Calculated properties

PbGaF5 (space group P212121) by r²SCAN → net magnetic moment 0.00 μB per atom
Na3Li4SrAg2Mg2Te8 (space group C2) by r²SCAN → net magnetic moment 0.00 μB per atom
LaAu3O6 (space group P21/m) by r²SCAN → net magnetic moment 0.00 μB per atom
BaS2 (space group C2/c) by r²SCAN+rVV10 → net magnetic moment 0.00 μB per atom
SrLa11Mo11TcN36 (space group P1) by HSEsol → net magnetic moment 0.00 μB per atom
Fe2CoPd2 (space group I4/mmm) by r²SCAN → net magnetic moment 1.75 μB per atom
CdSnSe2 (space group Pnma) by GGA-PBEsol → net magnetic moment 0.00 μB per atom
LaMg2PN4 (space group P3121) by r²SCAN → net magnetic moment 0.00 μB per atom